Computed values

Mg2ZnCd3Se6 [P1] / DFT-PBEsol / direction-averaged hole mass mh (harmonic mean) 0.345 mₑ / GH 16.19 GPa / Young's modulus E in the Hill approximation 43.99 GPa / highest zone-center phonon frequency of the computed cell 281.5 cm-1 / mixing energy relative to MgZn₂Se₃ and MgCd₂Se₃ in the Cmc21 structure 2.665 meV atom⁻¹ / νH 0.359